DFT results

Fe₂Co₂Ge [R3̄m], (0001)-oriented surface, 12.4 Å film by v2-sregTM => calculated band gap 0.0 eV
GaAlNP [Pmc2₁], (110)-oriented surface, 15.2 Å film by DFT-r2SCAN => calculated band gap 1.3 eV
MnTiVS₄ [Cm] by DFT-r2SCAN => calculated band gap 0.0 eV
ordered Hg₀.₅Zn₀.₅S [Cm], (010)-oriented surface, 7.9 Å film by DFT-HSE06 => calculated band gap 2.3 eV
Ir₂Co₃Ag [P3m1], (112̄0)-oriented surface, 8.0 Å film by DFT-HSE06 => calculated band gap 0.0 eV
KTlCl4 [I41/a] by PBEsol0 => calculated band gap 4.4 eV
WCuAl [P3₁12], (0001)-oriented surface, 8.5 Å film by DFT-HSE06 => calculated band gap 0.0 eV
Au₃InAl [P2₁/m], (010)-oriented surface, 8.5 Å film by DFT (LDA) => calculated band gap 0.0 eV
TiCoSi₄ [R3̄m], (112̄0)-oriented surface, 5.4 Å film by DFT-HSE06 => calculated band gap 0.0 eV
InBiS₂ [Cm] by GW (G₀W₀@HSE06) => calculated band gap 1.0 eV
lead(II) zirconate [Amm2] by TASK => calculated band gap 4.2 eV
ordered Ga₀.₂₅Al₀.₇₅As₀.₂₅P₀.₂₅Sb₀.₅ [Cm] by TM => calculated band gap 0.5 eV
Cu₇Si [Immm] by WC => calculated band gap 0.0 eV
RbLiSnCl₆ [P312], (112̄0)-oriented surface, 13.0 Å film by DFT-HSE06 => calculated band gap 2.9 eV
Nb₁₀SeO₃ [Amm2] by r2SCAN+rVV10 => calculated band gap 0.0 eV
Hf₄AlP [I422], (100)-oriented surface, 16.3 Å film by DFT-HSE06 => calculated band gap 0.0 eV